DFT results

1. Sc$_{2}$Ni$_{5}$Cu$_{5}$ [Pmmm, no. 47], substitutional Ti on the Sc site (next to 10 Cu and 8 Ni), sublattice concentration 1/4: SCAN+rVV10 DOS within ~0.4 eV of E$_{F}$ 0.781 states/eV per atom
2. Y$_{3}$Co$_{2}$Al$_{9}$ [C2/m, no. 12]: r2SCAN cell length a 10.52 Å, lattice constant b 12.09 Å, lattice constant c 4.254 Å
3. SrZn3Ga9 [C2/m]: HISS DOS within ~0.4 eV of E$_{F}$ 0.283 states/eV per atom
4. Gd2SCl4 [C2/c], (001) surface, 6.8 Å film: PBEsol highest spin moment of any atom 6.916 μ_B
5. (110)-oriented Heusler NbCo$_{2}$Al surface, slab thickness = 6.3 Å: r2SCAN DOS within ~0.2 eV of E$_{F}$ 0.616 states/eV per atom, spin polarization ratio near the Fermi energy -16.35 %, highest spin moment of any atom 1.066 μ_B
6. Sr$_{3}$Ti$_{2}$O$_{6}$ [I4/mmm, no. 139]: LDA DOS within ~0.4 eV of E$_{F}$ 0.384 states/eV per atom
7. LaNi4Si [Cmmm], Zr substituting for La, 1 in 6: PBEsol ΔE$_{sub}$ -0.2 eV
8. Ir$_{3}$Pt [I4/mmm, no. 139], neutral Ir vacancy (site 2 of 2), cell size N$_{atoms}$ = 32: r²SCAN+SOC DOS within ~0.4 eV of E$_{F}$ 1.066 states/eV per atom
9. (100)-oriented Rb$_{2}$MnHgCl$_{6}$ surface [Fm-3m, no. 225], slab thickness = 10.8 Å: r2SCAN (remark: not the ground state) ionization potential (IP) 5.7 eV
10. (100)-oriented Bi$_{3}$Sb$_{2}$Te$_{2}$ surface [C2/m, no. 12], slab thickness = 7.2 Å: LDA work function 3.9 eV
11. Mg$_{2}$SeI$_{2}$ [P-3m1, no. 164], freestanding sheet, number of layers: 2: rVV10 ionization potential (IP) 6.2 eV
12. MnNiS$_{4}$ [C2/m, no. 12], freestanding sheet, number of layers: 2: LDA work function 6.0 eV
13. MgCdSSe [P3m1], Sb substituting for S (site 3 of 3), 1 in 9: r²SCAN+D3(BJ)-ATM net spin magnetic moment per cell 1 μ_B, highest spin moment of any atom 0.319 μ_B
14. YSc$_{2}$N$_{3}$ [P2$_{1}$/m, no. 11]: MACE-MPA-0 (machine-learned potential) lowest zone-centre optic mode frequency (negative when imaginary) 140.0 cm-1
15. Cd$_{6}$SSe$_{2}$Te$_{3}$ [Cm, no. 8]: LDA (remark: doubtful: it includes the strain energy of another functional's geometry) enthalpy of formation -0.4 eV atom⁻¹
16. Ba2IrPdIn4 [Amm2], (110) surface, 9.8 Å film: r²SCAN+D3(BJ)-ATM work function 3.2 eV